Calculated properties

According to DFT (r2SCAN), Fe5Ni (space group P4/mmm) (-1.5% uniaxial strain along [001]) (remark: not the ground state) has a lowest zone-center optical phonon frequency (negative if imaginary) of 75.62 cm-1.